r²SCAN molecular dynamics run on bare Mo(110) surface, one impact of a neutral 50 eV Ar atom, incident at 55° from the normal, on a line that passes 1.28 Å from Mo at the top and 1.59 Å from Mo at the top, slab at 0 K, at the moment of the greatest force on the projectile (remark: one trajectory, not a mean) finished: projectile force F_proj = 44.7 eV/Å, projectile distance to the closest molybdenum atom = 1.63 Å, instantaneous penetration depth of the projectile from the topmost host atom (negative above it) = -1.48 Å, projectile kinetic energy E_k = 35.51 eV
DD-RSH-CAM run on rutile tin dioxide, phosphorus substituting for oxygen (remark: an unsure finite-size correction; the host's gap may be too wide; this method missed its lab check) finished: transition level ε(5+/7+) measured from the VBM = 2.18 eV, transition level ε(5+/7+) measured down from the CBM = 1.96 eV
LAK ΔSCF on r²SCAN geometries run on TaN(001)/a-Al2O3/TaN(001) (+4.8 O/nm²), O atom (bonded to 3 Al at 1.80 to 1.82 Å; 5.2 Å from the defect's centre; 3.8 Å into the amorphous Al2O3 from the electrode's outer plane) at an O vacancy (2.0 Å into the amorphous Al2O3 from the electrode's outer plane) in a stack (remark: atoms' shifts narrowly missed their lab check; one small model of the interface; the stack has a lower, rebuilt form; includes a wider rearrangement of the stack; the shift's zero is unsure by a few tenths of an eV) finished: ΔE_B(O 1s) relative to the mean E_B 3 to 5.5 Å from the metal in amorphous Al2O3 without the defect = 0.43 eV
DFT-HSE06 run on monoclinic hafnium oxide (space group P2_1/c, monoclinic), niobium–silicon complex (Nb_Hf–Si_Hf), charge -1, spin 1, about C1 symmetry, nucleus: Hf with 7 O at 2.04 to 2.27 Å, 3.3 Å from the atom with the most spin finished: N↑ − N↓ in the atom's Voronoi cell = 0.004 electrons, integrated d spin density inside the atomic PAW sphere = 0.003 electrons
ωB97M-V/SMD//B3LYP-D4 with no outer waters run on [Ba(H2O)9]²⁺ + C2H3O2⁻ = [Ba(C2H3O2)(H2O)8]⁺ + H2O (aqueous), ligand, in any protonation state: acetate (remark: this method missed its lab check; the method's mean absolute error on like measurements is 9.3 log units) finished: log10 of the complex formation constant at 25 °C = 2.9, standard free energy of reaction (ΔG°_r, 25 °C) = -16.7 kJ mol⁻¹
RPBE//r²SCAN+rVV10 run on otherwise H-passivated Si(001)-(2 × 1) surface, reaction CH3* + H* → CH4(g) (recombinative desorption) at facing atoms of two dimer rows (Si-CH3 and Ge-H), 2.36 nm² cell (remark: r2SCAN+rVV10 missed its lab check on barriers) finished: activation energy = 2.62 eV, reverse barrier from the adsorbed products = 1.11 eV
DFT-r2SCAN run on indium gallium oxide (amorphous, 1 In per 2 Ga), Ga atom (neighbours O at 1.80, 1.83 and 2.02 Å; H at 1.55 Å; nearest metal In at 2.99 Å; 1.55 Å from the defect) at an O vacancy holding two H (charge 0; as two H on metals; the missing O was bonded to 2 Ga; nearest metals Ga at 1.7 Å, Ga at 1.9 Å, Ga at 2.6 Å, In at 3.4 Å and In at 3.5 Å) (remark: not checked against measurements; a learned potential made the glass; includes a lasting rearrangement of the glass; with the core hole its sign may differ) finished: initial-state chemical shift of the Ga 1s binding energy from its mean in the defect-free film = 0.14 eV, initial-state Ga 1s core-level binding energy shift relative to the same atom in the defect-free structure = 0.54 eV
DD-RSH-CAM run on 3R-molybdenum disulfide (space group R3m, rhombohedral), gadolinium substituting for molybdenum (remark: this method missed its lab check) finished: highest stable charge q = 0.00 e
r²SCAN+rVV10 run on a bilayer of GaSe-type Ga2SSe (Se-Ga-Ga-S from the bottom) on PtSe2 in AbC AccA stacking, sites lettered from the bottom, anions in capitals, strained to a common lattice (remark: not checked against measurements) finished: calculated bandgap = 1.44 eV
LAK on r²SCAN geometries run on C-doped BP (F-43m, 6.25% of P sites substituted, 2.7×10²¹ cm⁻³), periodic array of neutral dopants, at the undoped r2SCAN lattice, no spin-orbit coupling (remark: not checked against measurements) finished: free-hole count per dopant = 1
DFT-r2SCAN run on non-crystalline In–Ga–Zn oxide with [In]:[Ga]:[Zn] = 1:2:1, O atom (bonded to 2 In and 1 Zn; 2.95 Å from the defect) at an O vacancy holding two H (charge +2; as one H on metal and a hydroxyl; the missing O was bonded to 2 In, 1 Ga and 1 Zn; nearest metals Zn at 2.0 Å, In at 2.2 Å, In at 2.3 Å, Ga at 2.5 Å and In at 3.4 Å) (remark: such values missed their lab check; a learned potential made the glass) finished: ¹⁷O NMR quadrupolar coupling parameter C_Q = 4.76 MHz, quadrupolar asymmetry parameter η_Q = 0.18
DFT-r2SCAN run on copper dialuminide (space group I4/mcm, tetragonal), free-standing (101) slab, 1.12 nm thick,, 18 atomic layers, both faces Al-terminated and cut 0.34 Å above the next Cu layer, with 4.3 O atoms/nm² adsorbed in an ordered layer on the top face finished: adsorbate height h_O measured from the film's topmost atom = 0.92 Å, shortest O–Al adsorbate–substrate distance = 1.75 Å, shortest O–Cu adsorbate–substrate distance = 2.17 Å
binary-encounter-Bethe (BEB) theory on G0W0 levels//ωB97X-D3(BJ) run on gaseous SiH2(OEt), name: ethoxodihydridosilicon (remark: not checked against measurements) finished: E(σ_max) for electron-impact ionization = 72 eV
r²SCAN with a full core hole run on underdense amorphous InGaZnO4 of density 4.75 g/cm³, O atom (neighbours Ga at 1.99 Å (which has 5 O), Ga at 2.00 Å (5 O), In at 2.22 Å (5 O), In at 2.27 Å (6 O)), defect-free, quenched sample 5, 1 eV broadening, energy scale calibrated to ZnO's measured peak (remark: not checked against measurements; a learned potential made the glass) finished: O K-edge absorption cross section at the 1st of 3 peaks = 1.10 Mb, O K-edge absorption cross section at the 2nd of 3 peaks = 0.77 Mb, photoabsorption cross-section σ at the 3rd of 3 O K-edge peaks = 0.94 Mb
HSE06-D3(BJ)//r²SCAN+rVV10 with a CCSD(T) cluster correction run on α-cristobalite SiO2(101) with 4.9 single silanols per nm², reaction O-SiH2(NHtBu)* + NH3 → O-SiH(NH2)(NHtBu)* + H2 (co-reactant's ligand exchange; following O-H* + SiH2(NHtBu)2 → O-SiH2(NHtBu)* + tBuNH2; the grafted Si is bonded to one O of the surface), 1.63 nm² cell (remark: r2SCAN+rVV10 missed its lab check on barriers; a higher saddle may lie on the way) finished: E_a (from the adsorbed state) = 1.80 eV, E(TS) − E(separated reactants) = 1.11 eV
DFT-r2SCAN run on gallium zinc oxide (amorphous, 1 Ga per 1 Zn), Zn atom (bonded to 4 O at 1.94 to 1.99 Å), defect-free, quenched sample 7 (remark: such values missed their lab check; a learned potential made the glass; the sign means little, as η is near 1) finished: zinc-67 quadrupolar coupling C_Q = -6.3 MHz, quadrupolar asymmetry parameter η_Q = 0.98
ωB97M-V/SMD//B3LYP-D4 run on wet-etch step in which aqueous F⁻ together with NH4⁺ breaks the Si-Ge bond of SiH(GeH3)(OH)-GeH3 (cluster model for SiGe), 3 further explicit waters, etchant at 1 mol/L, its parts already together, associative path (remark: this method missed its lab check; ωB97M-V's barriers for Ge and SiGe are far above those from measured etch rates) finished: ΔG‡ component at 25 °C from the electronic energy in vacuum = -31.9 kJ mol⁻¹, implicit-solvent correction to the activation free energy at 25 °C = 12.9 kJ mol⁻¹, zero-point correction to the Gibbs free energy barrier at 25 °C = 5.2 kJ mol⁻¹, thermal enthalpy contribution to ΔG‡ at 25 °C = 0.8 kJ mol⁻¹, −TΔS contribution to ΔG‡ at 25 °C = 53.5 kJ mol⁻¹
TASK on r²SCAN geometries run on InSb (F-43m) at a substitutional Se doping level of 2.3×10²⁰ cm⁻³ (Sb-site dopant fraction x = 1.56%), periodic array of neutral dopants, at the undoped r2SCAN+rVV10 lattice, no spin-orbit coupling (remark: not checked against measurements) finished: n/N_D = 1
DFT-r2SCAN run on wurtzite aluminum nitride (space group P6_3mc, hexagonal), gallium–yttrium complex (Ga_Al–Y_Al), charge 0, atom: N with 2 Al at 1.86 Å, 1 Ga at 1.93 Å and 1 Y at 2.19 Å, 1.9 Å from the defect finished: N Bader charge q (ground state) = -2.10 e, Δq_Bader(N) relative to the pristine bulk = 0.31 e
r²SCAN+rVV10//rev-vdW-DF2 run on the reaction SiH2I2* → SiHI2* + H* on Si-terminated IrSi(011) (axes b < a < c) precovered with 8.9 Cl per nm², 1.57 nm² cell (remark: the same calculation in rev-vdW-DF2 missed its lab check on clean surfaces' barriers; it may split as it lands; only an estimate, as no saddle converged) finished: reaction barrier measured from the adsorbed reactant = 1.03 eV
HSE06 on r²SCAN geometries run on gallium zinc oxide (amorphous, 5 Ga per 1 Zn), Ga atom (with a share of the trapped electrons; neighbours O at 1.95, 1.96, 2.00 and 2.05 Å; nearest metal Ga at 2.46 Å; 1.81 Å from the defect) at an O vacancy (charge 0; the missing O was bonded to 3 Ga and 1 Zn; nearest metals Ga at 1.6 Å, Ga at 1.8 Å, Ga at 2.1 Å, Zn at 2.7 Å and Ga at 3.5 Å) (remark: such values missed their lab check; a learned potential made the glass) finished: ⁷¹Ga quadrupolar coupling constant C_Q = 16.9 MHz, quadrupolar asymmetry parameter η_Q = 0.46
DFT-r2SCAN run on boron diffusion along the [001]-tilt Σ13 (510) symmetric grain boundary in bcc W (remark: this method missed its lab check) finished: E_seg relative to the most stable bulk W site (negative = bound) = -4.80 eV
PBE0-D3(BJ)/SMD//B3LYP-D4 run on the aqueous cleavage of the Si-N bond of Si(OH)3-NH2 (a cluster model of silicon nitride) by OH⁻, 2 further explicit waters, etchant at 1 mol/L, associative path (remark: this method missed its lab check) finished: G(INT3, adduct) − G(separated reactants) at 25 °C = -5.1 kJ mol⁻¹, ΔG(isolated reactants → Si–N cleavage TS4) at 25 °C = -0.9 kJ mol⁻¹, Gibbs energy ΔG of the post-reactive complex relative to the reactants at infinite separation (25 °C) = -62.9 kJ mol⁻¹
DFT-HSE06 run on β-phase Ga2O3(-201) with an amorphous Al2O3 overlayer, O atom (bonded to 4 Ga at 1.85 to 2.17 Å; 5.0 Å from the defect's centre; 3.4 Å into the β-Ga2O3 from the interface) at an O vacancy (charge 0; 3.1 Å into the β-Ga2O3 from the interface) in a stack (remark: one small model of the interface; the glass has partly ordered) finished: ground-state IAO charge of O = -0.75 e
ωB97M-V/SMD//B3LYP-D4 run on the aqueous cleavage of the Si-O bond of Si(GeH3)3-OH (a cluster model of SiGe) by water (helped by H3PO4), 3 further explicit waters, etchant at 1 mol/L, associative path (remark: this method missed its lab check) finished: ΔG‡ at 25 °C (maximum rise in G from the reactants or any prior minimum) = 76.6 kJ mol⁻¹, log10(k_Eyring/s⁻¹) per bond at 25 °C with 1 mol/L etchant = -0.6, decimal logarithm of the second-order Eyring rate coefficient per bond in dm³ mol⁻¹ s⁻¹ at 25 °C and infinite dilution = -0.6
r²SCAN-D4/SMD//B3LYP-D4 run on H3PO4-induced W–N bond rupture in the oxidized tungsten nitride surface model WO2(OH)-NHWO2OH under aqueous conditions, 3 further explicit waters, etchant at 1 mol/L, a path on which the metal first binds the new group (remark: this method missed its lab check; the vibrations don't confirm a saddle; includes the metal's uptake of water; the metal may hold too few waters; forms with a further bridge, which can be much lower, were left out) finished: Gibbs free energy of TS3 (W-N bond cleavage) relative to the separated reactants at 25 °C = -39.5 kJ mol⁻¹
one-shot HSE06 on r²SCAN+rVV10 orbitals and geometries run on free-standing (-111) slab of monoclinic (P21/c) ZrO2 with 6 cation layers, with 2 H2O taken up on each face, doped with 1 Ti for Zr per 44 Å² cell, dopants in the middle layers (remark: not checked against measurements) finished: energy of solution of rutile TiO2 with formation of monoclinic ZrO2 = 0.452 eV per Ti
r²SCAN+rVV10 run on antipolar Pbca phase of ZrO2 with La and Nb substituted on 6.25% and 6.25% of the cation sites, respectively, clamped to the polar phase's (001) plane at 0% biaxial strain, in its own lowest orientation, one quasi-random Zr28La2Nb2O64 cell finished: effective CN of O = 3.3, mean bond distance of O to its bonded neighbours = 2.147 Å
r²SCAN+rVV10 run on GaN(10-10), clean surface, band of the rock of CH3 bonded to N (mixed with the antisymmetric N-C stretch of CH3 bonded to N; the 2nd highest in wavenumber of 3 such; 10 modes per cell) at the reacting site after the step Hf(NMe2)4 → Hf(NMe2)3* + NMe2*, 1.0 nm² cell (remark: not checked against measurements; the product may have lower forms) finished: I_IR per cell (E ⊥ surface) = 14 km/mol
HSE06+rVV10 on r²SCAN+rVV10 geometries run on one Li atom on free-standing monolayer 1H-MoS2 with one S vacancy in the top face, under 6% biaxial tensile strain (remark: the same calculation in r2SCAN+rVV10 missed its lab check) finished: adsorption energy at the most stable site, relative to the isolated atom (positive = bound) = 3.23 eV, penetration transition-state energy vs. free atom = -1.80 eV, most favorable site energy, adatom on the perfect sheet as reference = -0.24 eV, energy relative to an adatom on the pristine sheet at the transition state for passing through = 1.19 eV
r²SCAN+rVV10 run on Ag(111) slab, initially bare, with S surface coverage of 13.9 atoms per square nanometre, reaction 1/2 S2(g) → S(surface), 0.86 nm² cell (remark: this method missed its lab check; a rebuilt layer, which a real surface needn't reach) finished: avg. reaction energy, zero to current coverage = -1.10 eV, interval-averaged reaction energy (coverage from 10.4/nm² to the current coverage) = -0.74 eV
rev-vdW-DF2//r²SCAN+rVV10 run on clean InN (10-10) facet, neutral S atom on N's site, 1.61 nm² cell (remark: r2SCAN+rVV10 missed its lab check; may include the trapping of the dopant's carrier) finished: segregation energy from the sixth atomic layer to the top atomic layer, negative if favourable = -1.49 eV, segregation energy from the 6th to the 2nd atomic layer, negative if favorable = 0.13 eV, subsurface segregation energy from layer 6 to layer 3, negative if favored = -0.45 eV, layer-6-to-layer-4 segregation energy, negative values favour segregation = 0.01 eV